First-principles data

the aqueous cleavage of the Ga-N bond of [Ga(OH)3-NH2]⁻ (a cluster model of GaN in an alkali) by F⁻, 3 further explicit waters, etchant at 1 mol/L, a path on which the metal first binds the new group by ωB97M-V/C-PCM//B3LYP-D4 (remark: this method missed its lab check; continuum solvation is poor at so high a charge; includes the metal's uptake of water; the metal may hold too few waters) -> Gibbs energy of the first transition state relative to the separated reactants (Ga-F forms, 25 °C) 57.1 kJ/mol
Zr(NMe2)4 adsorbed on Si(111), with one Cl on each top Si atom, coverage 0.87 per nm², intact by r2SCAN+rVV10 (remark: not checked against measurements; the gap nearly closes, so it's sensitive to the cell and method) -> adsorption energy (negative if bound) -0.63 eV
Br-substituted 2H-WSe$_{2}$ (P63/mmc, 6.25% of the Se sublattice, 2.0×10²¹ dopants/cm³), bulk layered crystal, periodic array of neutral dopants, at the undoped r2SCAN+rVV10 lattice, no spin-orbit coupling by LAK on r2SCAN+rVV10 geometries (remark: not checked against measurements) -> magnetic moment per dopant 0.87 μB, magnetic moment on Br 0.03 μB, magnetic moment on Br's neighbors 0.91 μB
niobium cluster containing 5 atoms, supported on iridium(111), lowest heaped or upright form by r2SCAN+rVV10 (remark: the program warned about an electronic state) -> shortest Nb-Nb distance within the cluster 2.62 Å, shortest distance to a surface Ir atom 2.52 Å, net Bader charge on the cluster 3.32 e, net Hirshfeld spin moment on the cluster 0.0 μB, adhesion energy against the free cluster frozen in this shape (positive if bound) 19.18 eV